{"formula": "LaYS2", "sg": "No. 123", "xc": "MACE-MPA-0 (machine-learned potential)", "lowest ω_opt(Γ) (< 0 if imaginary) [cm^-1]": 84.60}
{"formula": "RuSi", "sg": "No. 166", "xc": "DFT (LDA)", "N(E) within ~0.4 eV of E_F [states/eV per atom]": 0.149}
{"formula": "Rb2KTlI4", "sg": "No. 10", "xc": "N12", "calculated bandgap [eV]": 3.5}
{"formula": "A15 Nb3Si", "sg": "Pm-3n", "case": "+0.5% uniaxial strain along [110]", "xc": "DFT (r2SCAN)", "N(E) within ~0.2 eV of E_F [states/eV per atom]": 1.294, "strain energy per atom [meV atom⁻¹]": 0.256, "longitudinal stress in uniaxial tension (+) or compression (−) [GPa]": 0.984}